Calculated properties

Within HSE06, the scandium-titanium pair (Sc_Si–Ti_Si) in 4H-SiC (4H polytype, charge 0, spin 1/2, on the quasi-cubic site of Si and the quasi-cubic site of Si, about C1 symmetry, nucleus: C with 4 Si at 1.87 to 1.90 Å, 2.8 Å from the atom with the most spin, the higher in isotropic coupling's size of 2 such) is found to have a principal ¹³C hyperfine value (smallest in size) of 7.73 MHz, a principal ¹³C hyperfine value (middle in size) of 7.87 MHz, a principal ¹³C hyperfine value (largest in size) of 31.7 MHz and a core-polarization part of the isotropic ¹³C hyperfine coupling of -8.59 MHz.